Q: What does r2SCAN+rVV10 give for BiSr2Li3(0001) (R-3m)?
A: The surface formation energy is 0.55 J/m2.